DFT results

Calculations on SnSiGe₂Se₈ (space group C2) with BEEF-vdW yield an excess enthalpy over a mechanical mixture of C2 SnGe₃Se₈ and C2 SnSi₃Se₈ of 0.963 meV atom⁻¹.